Compound & Symmetry & System & Functional & Result \\
\hline
cubic LuV4Cu3O12 & Im-3 & - & mTASK & DOS within ~0.4 eV of EF 0.328 states/eV per atom; spin polarization near the Fermi level 98.91 %; maximum local spin moment 1.299 Bohr magnetons \\
ScZr5N6 & C2/m & at 4 GPa & BEEF-vdW & DOS within ~0.4 eV of EF 0.293 states/eV per atom \\
orthorhombic VRh & Pmma & on the lattice of TaRh & HSEsol & DOS within ~0.4 eV of EF 0.756 states/eV per atom \\
hexagonal TiNb2AlC2 & P6_3/mmc & +3.38% shear strain between [1-100] and [0001] & OFR2 & DOS within ~0.4 eV of EF 0.307 states/eV per atom \\